First-principles data

Task: estimate the r2SCAN+rVV10 result for the band of the Si-O stretch of OH bonded to Si (mixed with the motion of the slab's own bonds; the lower in wavenumber of 2 such; one mode per cell) at the reacting site before the step O-H* + SiCl4 → O-SiCl3* + HCl on OH-terminated amorphous SiO2 (4.1 OH nm⁻²) (slab model with a cell area of 1.5 nm²) (remark: one small patch, and a learned potential made the glass; less sure, as it couples to atoms that were held).
Answer: contribution of the assigned motion to the band 76 %